Simulation summary

r2SCAN+rVV10 predicts that the band of the O-H stretch of hydrogen-bonded OH bonded to Si (the higher in wavenumber of 2 such; one mode per cell) at the reacting site after the step Mg-O-H* + Hf(NMe2)4 → Mg-O-Hf(NMe2)3* + HNMe2 (earlier: MgCp2 binds at O-H and loses Cp as CpH, then H2O replaces the grafted group's Cp with OH, releasing CpH) on α-cristobalite SiO2(101) with 4.9 single silanols per nm² (1.6 nm² cell) (remark: such values missed their lab check in r2SCAN+rVV10; the product may have lower forms) has a harmonic wavenumber of 3619 cm-1 and a harmonic wavenumber with D in place of H of 2637 cm-1.